Simulation summary

Cu4NCl (P-43m)
functional: DFT-PBEsol
density: 5.322 g/cm³
mean distance to the nearest neighbour: 1.855 Å
lattice constant a: 4.559 Å
mean distance from the Cl site to its 4 nearest neighbours: 2.153 Å

Zr3GeO8 (Cmmm)
functional: LDA (VWN)
hole mass (harmonic mean over directions): 2.081 m_e

CaZnAsI (Pmm2)
functional: MACE-MPA-0 (machine-learned potential)
volume: 34.9 Å³ per atom

Au₂CuGe₃ (#164)
functional: DFT-PBEsol
density of states within about 0.4 eV of the Fermi level: 0.366 states/eV per atom

Mo₃WSe₈ (#25), ε_biax = -1.5% in the (010) plane
functional: PBE+D3(BJ)
lattice constant a: 3.227 Å
lattice constant b: 12.80 Å
lattice constant c: 5.590 Å
density: 7.934 g/cm³
mean distance to the nearest neighbour: 2.518 Å
shortest distance from Se to its first shell of neighbours: 2.516 Å

CdHgBr₄ (#115)
functional: DFT (LDA)
volume: 30.7 Å³ per atom

NaTl-type LiGa
functional: MACE-MPA-0 (machine-learned potential)
lowest optical phonon at the zone centre (negative if imaginary): 152.3 cm⁻¹

BiSb₅Te₉, nanosheet, uniaxial Δa/a_0 = +1%, with a the shortest lattice vector
functional: WC
hole mass (harmonic mean over directions): 0.722 m_e